We ran DFT-r2SCAN on the 30° Shockley partial in ZnSe (F-43m) (Burgers vector 1/6⟨112⟩, line along ⟨110⟩, glide plane (111), lowest core structure found, dipole array with cores 19 Å apart) (remark: not checked against measurements) and found that its smallest Zn-Se bond distance at the Se core of the dislocation is 2.36 Å and its maximum Zn–Se bond length at the Se core is 2.58 Å.